Sc2BiFeO6 [Cm]
functional: GGA-PBEsol
formation energy: -2.2 eV/atom

Mo2Ni3Ag3 [Pm], +1.5% shear strain between [010] and [100]
functional: GGA-PBE
density of states within about 0.2 eV of the Fermi level: 0.934 states/eV per atom
energy relative to the unstrained cell: 0.524 meV/atom
shear stress: 0.752 GPa